| formula | symmetry | case | theory | remark | result | experiment |
|---|---|---|---|---|---|---|
| MnCuCd$_{2}$ | P4/mmm, No. 123 | +2.4% (001) biaxial strain, out-of-plane dimension fixed | LDA | - | electronic DOS in a window of about ±0.2 eV centered on the Fermi energy 0.563 states/eV per atom; spin polarization P close to the Fermi level -48.37 %; highest spin moment of any atom 4.109 μB | - |
| BaCaGa$_{2}$Bi$_{2}$ | P2/m, No. 10 | +2.4% uniaxial deformation along [100] | GGA-PBEsol | - | electronic DOS in a window of about ±0.2 eV centered on the Fermi energy 0.370 states/eV per atom; strain energy 1.922 meV/atom; σ (uniaxial, tension positive) 0.855 GPa | - |
| CuAl2CGe | P3m1 | - | GGA-PBEsol | - | electronic DOS in a window of about ±0.2 eV centered on the Fermi energy 0.253 states/eV per atom | - |
| Zr$_{2}$Cr$_{2}$WRe | C2/m, No. 12 | - | GGA-PBEsol | - | electronic DOS in a window of about ±0.2 eV centered on the Fermi energy 0.593 states/eV per atom; Hill shear modulus 76.73 GPa; VRH-averaged elastic modulus E 206.4 GPa | - |
| NaMoO$_{2}$ | R$\bar{3}$m, No. 166 | (0001) biaxial strain, ε = +1.2% | r²SCAN | - | electronic DOS in a window of about ±0.2 eV centered on the Fermi energy 0.275 states/eV per atom; Fermi-surface average of v$_{F}$ 6.342 10⁵ m/s | - |
| Mn2PdZn | P4/mmm | +2.4% biaxial strain in the (001) plane | GGA-PBE | not the ground state | electronic DOS in a window of about ±0.2 eV centered on the Fermi energy 0.629 states/eV per atom; Fermi-surface average of v$_{F}$ 4.461 10⁵ m/s; spin polarization P close to the Fermi level -39.66 %; highest spin moment of any atom 3.679 μB; strain energy 4.484 meV/atom; mean in-plane normal stress in the tension-positive convention 2.272 GPa | - |
| SiSn | Fm$\bar{3}$m, No. 225 | (001) biaxial strain, ε = +1.5% | WC | - | electronic DOS in a window of about ±0.2 eV centered on the Fermi energy 0.533 states/eV per atom; Fermi-surface average of v$_{F}$ 12.72 10⁵ m/s; strain energy 6.005 meV/atom; mean in-plane normal stress in the tension-positive convention 2.915 GPa | - |
| tetrataenite (NiFe) | - | -0.5% uniaxial deformation along [100] | GGA-PBE | - | electronic DOS in a window of about ±0.2 eV centered on the Fermi energy 0.629 states/eV per atom; Fermi-surface average of v$_{F}$ 4.534 10⁵ m/s; spin polarization P close to the Fermi level -45.97 %; highest spin moment of any atom 2.650 μB; strain energy 0.331 meV/atom; σ (uniaxial, tension positive) -1.575 GPa | unstrained Fe0.5Ni0.5 (alloy, Fm-3m): ordered moment = 2.6 μB (for Fe, neutron diffraction and magnetometry) |
| Zn$_{2}$Cd$_{2}$O$_{3}$S | P4/mmm, No. 123 | - | LDA (VWN) | doubtful | electronic DOS in a window of about ±0.2 eV centered on the Fermi energy 0.117 states/eV per atom | - |
| CoPbH$_{3}$ | Cmcm, No. 63 | - | rev-vdW-DF2 | - | electronic DOS in a window of about ±0.2 eV centered on the Fermi energy 0.452 states/eV per atom; spin polarization P close to the Fermi level -28.06 % | - |
| TaSTe | P$\bar{6}$m2, No. 187 | - | r²SCAN | - | electronic DOS in a window of about ±0.2 eV centered on the Fermi energy 1.069 states/eV per atom | - |
| TaMoW$_{2}$ | Pmmm, No. 47 | - | GGA-PBEsol | - | electronic DOS in a window of about ±0.2 eV centered on the Fermi energy 0.405 states/eV per atom; Fermi-surface average of v$_{F}$ 7.627 10⁵ m/s; Hill shear modulus 129.7 GPa; VRH-averaged elastic modulus E 339.3 GPa; ν$_{H}$ 0.308; polycrystalline longitudinal sound velocity 5.291 km/s | - |
| CaCd$_{2}$S$_{3}$ | Cmmm, No. 65 | - | LDA | - | electronic DOS in a window of about ±0.2 eV centered on the Fermi energy 0.197 states/eV per atom | - |
| W$_{4}$MoN$_{5}$ | P$\bar{6}$m2, No. 187 | +3% uniaxial deformation along [0001] | revPBE | - | electronic DOS in a window of about ±0.2 eV centered on the Fermi energy 0.571 states/eV per atom | - |
| NiO | - | 2D sheet, +1.6% in-plane uniaxial strain perpendicular to the shortest lattice vector | GGA-PBE | - | electronic DOS in a window of about ±0.2 eV centered on the Fermi energy 0.648 states/eV per atom; spin polarization P close to the Fermi level -46.42 %; highest spin moment of any atom 0.971 μB; strain energy 2.346 meV/atom; in-plane uniaxial stress (+ tensile, − compressive) 1.436 N/m | - |
| Ge$_{2}$VSbTe$_{5}$ | P3m1, No. 156 | (0001) biaxial strain, ε = -0.8% | revPBE | - | electronic DOS in a window of about ±0.2 eV centered on the Fermi energy 0.437 states/eV per atom; spin polarization P close to the Fermi level 89.83 %; highest spin moment of any atom 2.152 μB | - |
| Sb$_{2}$S$_{2}$Te | I4/mmm, No. 139 | at the lattice parameters of In$_{2}$S$_{2}$Te | r²SCAN | doubtful | electronic DOS in a window of about ±0.2 eV centered on the Fermi energy 0.177 states/eV per atom | - |
| Mo$_{2}$ZrTiN$_{4}$ | Pmm2, No. 25 | at the lattice parameters of Cr$_{2}$ZrTiN$_{4}$ | GGA-PBEsol | - | electronic DOS in a window of about ±0.2 eV centered on the Fermi energy 0.549 states/eV per atom | - |
| Fe3Co2Pd | P-3m1 | - | GGA-PBE | - | electronic DOS in a window of about ±0.2 eV centered on the Fermi energy 1.076 states/eV per atom; spin polarization P close to the Fermi level -74.60 %; highest spin moment of any atom 2.849 μB | - |
| C11b TaNi$_{2}$ | - | under an applied pressure of 6 GPa | GGA-PBE | - | electronic DOS in a window of about ±0.2 eV centered on the Fermi energy 0.440 states/eV per atom; Fermi-surface average of v$_{F}$ 4.177 10⁵ m/s; ħω_p (directional average) 4.208 eV; ab-plane unscreened plasma frequency 4.357 eV; unscreened plasma frequency along c 3.893 eV; direction-averaged ρλ 13.09 10⁻¹⁶ Ω m² | - |
| MgHgF$_{3}$ | Pm$\bar{3}$m, No. 221 | - | GGA-PBEsol | - | electronic DOS in a window of about ±0.2 eV centered on the Fermi energy 0.436 states/eV per atom | - |
| Ag$_{2}$Sn$_{3}$ | P$\bar{3}$m1, No. 164 | -1% uniaxial deformation along [11$\bar{2}$0] | GGA-PBE | - | electronic DOS in a window of about ±0.2 eV centered on the Fermi energy 0.446 states/eV per atom; σ (uniaxial, tension positive) -0.329 GPa | - |
| Mo$_{2}$GeSi$_{3}$ | Amm2, No. 38 | -0.8% uniaxial deformation along [100] | GGA-PBE | - | electronic DOS in a window of about ±0.2 eV centered on the Fermi energy 0.096 states/eV per atom | - |
| HfWN$_{2}$ | P$\bar{6}$m2, No. 187 | - | GGA-PBEsol | - | electronic DOS in a window of about ±0.2 eV centered on the Fermi energy 0.302 states/eV per atom; Fermi-surface average of v$_{F}$ 2.840 10⁵ m/s | - |